First-principles data

a-Al$_{2}$O$_{3}$ (7.2 F/nm²), F atom (in F3Si; bonded to Si; one of 2 alike) of reacted SiF4 (split into F3Si (on Al, F and O) and F (on Al)), surface coverage 0.90 nm⁻² by HSE06 ΔSCF on r2SCAN+rVV10 geometries (remark: its lab check passed, but had no case like this; one small patch, and a learned potential made the glass; the surface is metastable, as it has a lower form; other products may be lower) -> core-level F 1s binding energy (from the vacuum level of the adsorbate-free surface, calibrated to one measured line) 693.46 eV
a Si dangling bond (backed by two Si and one O) near the interface of HfO2/SiO2 on Si(001), 0.5 Å into the Si from interface 4, the lower (001) face of Si against SiO2, total charge 0, reaction: Si-F → bare Si + F in a nearby bond by r2SCAN + transition-state theory with a kT/h prefactor (remark: one path at one site in one model; the bonds that change differ from those named; not checked against measurements) -> log10 of the forward rate per second (at 125 °C) -21.0, log10 of the forward rate per second (at 400 °C) -6.9, log10 of the reverse rate per second (at 125 °C) 3.3, log10 of the reverse rate per second (at 400 °C) 7.5